We ran HSE06 ΔSCF on r2SCAN+rVV10 geometries on a C atom (bonded to H and 2 C; one of 5 alike) of intact adsorbed benzene on bare, unpassivated (0001) surface of the α polymorph of Al<sub>2</sub>O<sub>3</sub> (coverage 0.73 × 10¹⁴ cm⁻²) and found that its core-level C 1s binding energy (from the vacuum level of the adsorbate-free surface, calibrated to one measured line) is 290.48 eV.